First-principles data

| Crystal | Symmetry | Theory | E<sub>form</sub> [eV per atom] |
|---|---|---|---|
| In<sub>2</sub>RhPd | Fm-3m | PBEsol | -0.45 |